DFT results

An O atom (bonded to 1 In, 1 Ga and 1 Zn; to 1 In, 1 Ga and 2 Zn without the defect; 3.89 Å from the defect) at an O vacancy holding one H (charge -1; as H on metal; the missing O was bonded to 1 In, 1 Ga and 2 Zn; nearest metals Zn at 1.9 Å, Zn at 2.1 Å, In at 2.7 Å, Ga at 2.7 Å and Zn at 3.1 Å) in amorphous InGaZnO4 was studied in HSE06 on r2SCAN geometries (remark: such values missed their lab check; a learned potential made the glass; metals trap two of the electrons, and in HSE06 such forms are almost never as stable as charge +1), where its ¹⁷O quadrupolar coupling constant C_Q equals 3.87 MHz.